Simulation summary

Mg3Pd3Zn2 [Immm]; HSE06 (remark: doubtful: it relaxed to a cell whose proportions differ from the given one's by over 8%); formation energy: -0.68 eV/atom
monoclinic Cs₂Na₃LiSbAs [No. 6]; r²SCAN; formation energy: -0.56 eV/atom
hexagonal MgTi₅ [No. 187]; PBEsol; formation energy: 0.06 eV/atom
Cu3ZnN [Pm-3m]; HSE06 (remark: doubtful: it includes the strain energy of another functional's geometry); formation energy: 0.32 eV/atom